DFT results

| Crystal | Symmetry | Case | Method | Remark | Ionisation energy [eV] |
|---|---|---|---|---|---|
| WSSe | R3m | sheet, 1 layer | PBEsol | doubtful | 5.86 |
| Ga2 Se1 Te1 | - | 2D sheet | HSE06@PBE | doubtful | 5.40 |